Within LDA, Fe₂Co (space group #65) is found to have a volume of 10.6 Å³ per atom.
indium antimony telluride (In₃SbTe₂) (space group #71) (at p = 0.5 GPa) was studied in HISS+SOC, where its volume equals 28.6 Å³ per atom.